intermetallic Pd2InAl (Fm-3m) by r2SCAN meta-GGA => lowest plasma energy ħω_p over all polarisations 8.24 eV, solar-weighted absorptance of a planar surface 27 %, plasmonic quality factor −ε_1/ε_2 at 633 nm 2.93, optical reflectivity at a wavelength of 633 nm 79 %, visible light transmittance of a film 10 nm thick 65 %, 633 nm reflectivity contrast between light polarizations 0 points
Tl2TaMoS4 (P-6m2) by r2SCAN meta-GGA => lowest plasma energy ħω_p over all polarisations 0.11 eV, solar-weighted absorptance of a planar surface 54 %, plasmonic quality factor −ε_1/ε_2 at 633 nm 0.00, optical reflectivity at a wavelength of 633 nm 32 %, visible light transmittance of a film 10 nm thick 42 %